First-principles data

ordered AgCl₀.₅Br₀.₅ (R3̄m), (112̄0) slab, 4.1 Å film
functional: HSE06@PBE
electron affinity: 3.5 eV